{"formula": "C20H26CoF8N4O10(0 0 1) surface", "sg": "P-1", "case": "terminated by F (out of CFH) over F (out of FH2), a half-occupied layer of H and C2O2, from the bulk band edges", "xc": "r²SCAN+rVV10", "valence band maximum below the vacuum level [eV]": 5.25}
{"formula": "CsVO2(SeO3)", "sg": "P2_1", "case": "(1 0 0) face, terminated by O over O, from the bulk band edges", "xc": "HSE06", "valence band maximum below the vacuum level [eV]": 7.98}
{"formula": "SrGe2 (strontium digermanide)", "sg": "Pnma", "case": "(1 0 1) face, terminated by SrGe2 over Ge, from the bulk band edges", "xc": "r2SCAN", "valence band maximum below the vacuum level [eV]": 4.00}
{"formula": "GeAsTe3(10-13) surface", "sg": "P-31m", "case": "terminated by Te over Te, a half-occupied layer of Ge, Te, As, Te and Te, from the bulk band edges", "xc": "r²SCAN+rVV10", "valence band maximum below the vacuum level [eV]": 4.77}
{"formula": "Tb3Si2S8I(2 0 -1) surface", "sg": "C2/c", "case": "terminated by S over S and S, from the bulk band edges", "xc": "HSE06", "remark": "4f levels left out", "valence band maximum below the vacuum level [eV]": 7.24}
{"formula": "K2PtTe2(0 1 1) surface", "sg": "Immm", "case": "terminated by K over Te, from the bulk band edges", "xc": "HSE06", "valence band maximum below the vacuum level [eV]": 3.88}
{"formula": "ordered In0.875Al0.125P(1 1 0) surface", "sg": "F-43m", "case": "terminated by In3AlP4 over P, from the bulk band edges", "xc": "r²SCAN+rVV10", "valence band maximum below the vacuum level [eV]": 5.50}
{"formula": "C28H22CuN8O6(1 0 1) surface", "sg": "P-1", "case": "terminated by H (out of CuH6O2) over H (out of H2O), CH (out of C2H3), CN (out of C2N), N, C2H (out of C3H2), a half-occupied layer of C, CH, a half-occupied layer of C, N, CH (out of C3H2), C2N, C (out of C2N), CH2 (out of C2H3), C, CO, HO (out of H2O), CuH5O2 (out of CuH6O2) and H2O, from the bulk band edges", "xc": "r²SCAN+rVV10", "valence band maximum below the vacuum level [eV]": 4.76}